Simulation summary

[r2SCAN+rVV10] W2O3I4 in C2/m: formation enthalpy = -1.33 eV/atom
[PET-OMAD-S (machine-learned potential)] ordered Ba0.2Ca0.8Se in C2/m: formation enthalpy = -2.02 eV/atom
[r2SCAN meta-GGA] ordered SrGaTa0.5Nb0.5O5 in P-1: formation enthalpy = -2.93 eV/atom
[DFT-LDA] ordered LuMo0.5W0.5N3 in R3 (remark: doubtful: it includes the strain energy of another functional's geometry): formation enthalpy = -1.22 eV/atom